Q: What does r²SCAN give for an In atom (bonded to 5 O at 2.05 to 2.64 Å) in InGaZnO4 (amorphous, low density, 5.24 g/cm³) (undefected host, quenched structure no. 4) (remark: such values missed their lab check, which had only other elements; a learned potential made the glass; the sign means little, as η is near 1)?
A: The C_Q (e²qQ/h) of ¹¹⁵In is -215 MHz and the electric field gradient asymmetry parameter is 0.95.